Computed values

rev-vdW-DF2 predicts that the reaction Co(acac)3* → Co(acac)2* + acac* on Co/Si-terminated CoSi(100) precovered with 2.6 CH3 per nm² (1.56 nm² cell, acac: acetylacetonate) (remark: this method missed its lab check on clean surfaces' barriers; the surface itself rearranges; DFT didn't follow the whole path; an earlier saddle may be higher) has an E_TS − E_IS, with the adsorbed reactant as initial state of 1.11 eV.
HISS predicts that N on O's site with added H near the interface of amorphous Al2O3 on amorphous InGa3Zn2O8 (0.2 Å into the amorphous InGa3Zn2O8 from interface 1) (remark: one site in one model; a metastable level in HSE06; the glass itself may hold the carrier; the passivant doesn't stay bonded at the defect; a nearby site is lower; a lower state of another sort isn't counted; includes a wider rearrangement of the stack; its depth differs with its charge; the same calculation in HSE06 missed its lab check) has a trap energy E_T − E_V for the +3/+2 transition, with respect to the a-InGa3Zn2O8 valence band of 2.90 eV.
r²SCAN gives an O atom (bonded to 2 In and 2 Zn; 3.69 Å from the defect) at an O vacancy with one H 3.6 Å away (charge -1; as H on metal; the missing O was bonded to 1 In and 3 Zn; the metals nearest to the vacant site are In at 2.0 Å, Zn at 2.1 Å, In at 2.4 Å, In at 2.6 Å and Zn at 3.1 Å) in a-In-Zn-O (cation ratio In:Zn = 1:1) (remark: not checked against measurements; a learned potential made the glass; it may ionize in a larger cell; metals trap two of the electrons, and in HSE06 such forms are almost never as stable as charge +1; without the cell's charged background, about 0.2 eV higher per unit of positive charge; with the core hole its sign may differ) an O 1s BE shift (initial state only) vs. mean O BE of the defect-free film of 0.18 eV and a ΔE_B(O 1s, initial state) with respect to the same site in the defect-free cell of -0.15 eV.
r²SCAN molecular dynamics predicts that one impact of a neutral 25 eV Ar atom on hydroxylated monoclinic HfO2(-111), with 2.3 terminal OH and 2.3 bridging OH per nm², after adding 3.1 HF per nm² (incident along the normal, aimed at a point 0.1 Å from the highest Hf atom, on a line that passes 0.69 Å from F 0.3 Å above the top and 0.10 Å from Hf 1.6 Å below the top, slab at 0 K, depths below the host's highest atom, negative above it) (remark: the total energy wasn't well conserved; one trajectory, not a mean) has a lattice kinetic energy of the slab at time 58.3 fs of 14.07 eV, a lattice kinetic energy of the slab at time 96.4 fs of 10.62 eV, a lattice kinetic energy of the slab at time 118.4 fs of 7.96 eV, a lattice kinetic energy of the slab at time 140.4 fs of 8.08 eV, a lattice kinetic energy of the slab at time 181.6 fs of 5.94 eV and a lattice kinetic energy of the slab at time 221.9 fs of 7.01 eV.
r²SCAN predicts that a Cl atom occupying a Se lattice site complexed with a Li atom occupying a Zn lattice site in zinc blende ZnSe (charge 0, C3v symmetry, local vibrational mode: the highest of 2, 2-fold degenerate) has a harmonic wavenumber ν̃ of 371 cm^-1, a harmonic vibrational frequency (64-site supercell, single k-point) of 366 cm^-1 and a harmonic mode frequency ω (defect Li as ⁶Li instead of ⁷Li) of 398 cm^-1.
DD-PBE0 on HSE06 geometries predicts that Re on Zn's site in wurtzite ZnO (space group P63mc) (charge +3, spin 1, about C3v symmetry, nucleus: Re with 5 O at 1.86 to 2.10 Å, part of the defect and with the most spin) has a Voronoi spin population of the atom of 1.467 electrons.
r²SCAN predicts that N on C's site next to interstitial N in 4H-SiC (space group P63mc) (on the hexagonal site of C, net spin 1 μB at charge +1 and 0 μB at charge 0, in a metastable form at charge +1) (remark: one charge would lose its carrier to a band; such energies were too low in their lab check) has a classical (Franck-Condon) emission energy for radiative electron capture at charge +1 of 2.15 eV and a vertical optical ionization energy, hole to the valence band, initial charge state +1 of 0.45 eV.
r²SCAN gives an Ir atom occupying a Ga lattice site in zinc blende gallium monoarsenide (space group F-43m, cubic) (neutral) (remark: rough, as its electronic state depends on the k-points; rough, as its distortion may be an artifact of one k-point) a smallest eigenvalue of the on-site force-constant matrix of Ir of 14.5 eV/Å², an on-site IFC of Ir (intermediate axis) of 16.0 eV/Å² and an on-site force constant of Ir along the stiffest direction of 17.1 eV/Å².